DFT results

We ran PET-MAD-S 1.6 (machine-learned potential) on GaAl2B2Sb5 [R3m] and found that its formation energy from the elements is 0.1 eV per atom.
When Nb2WZn intermetallic [#123] is calculated with r²SCAN+rVV10, the formation energy from the elements is 0.0 eV per atom.
We ran HSE06 on the titanium nickel palladium germanide Ti3NiPd2Ge3 [#38] and found that its formation energy from the elements is -0.8 eV per atom.
We ran WC on the indium silver antimonide InAg2Sb [#166] and found that its formation energy from the elements is 0.1 eV per atom.
When the barium gold oxide Ba5Au2O8 [#139] is calculated with WC, the formation energy from the elements is -2.1 eV per atom.
We ran PBEsol on the yttrium aluminum silicide YAl2Si2 [#12] and found that its formation energy from the elements is -0.3 eV per atom.
We ran r²SCAN+rVV10 on the titanium platinum aluminum antimonide Ti2Pt2AlSb [#122] (remark: doubtful: it includes the strain energy of another functional's geometry) and found that its formation energy from the elements is -1.0 eV per atom.
We ran LAK on CoAuSn4 intermetallic [#123] and found that its formation energy from the elements is 0.2 eV per atom.
We ran PET-OMAD-S (machine-learned potential) on Ta3Ga intermetallic [#123] and found that its formation energy from the elements is -0.2 eV per atom.
When CdZn3S3Te [P3m1] is calculated with HSE06, the formation energy from the elements is -0.8 eV per atom.
We ran RPA@r²SCAN on SiC [P42/mnm] and found that its formation energy from the elements is -0.2 eV per atom. Experimentally, SiC (phase not stated) has a formation enthalpy of -66.98 kJ/mol (298 K).
When VReS3Te [#156] is calculated with rVV10, the formation energy from the elements is -0.5 eV per atom.
When YCuSeTe [R-3m] is calculated with MACE-MPA-0 (machine-learned potential) (remark: doubtful: it relaxed to a cell whose proportions differ from the given one's by over 8%), the formation energy from the elements is -1.1 eV per atom.
We ran PET-MAD-S 1.6+D3(BJ) (machine-learned potential) on BClBrI [#11] and found that its formation energy from the elements is -0.8 eV per atom.
We ran PBEsol on the potassium lanthanum thallium iodide K2LaTlI6 [#146] and found that its formation energy from the elements is -1.5 eV per atom.
We ran r2SCAN on LaY3Pd4O10 [Pm] and found that its formation energy from the elements is -2.4 eV per atom.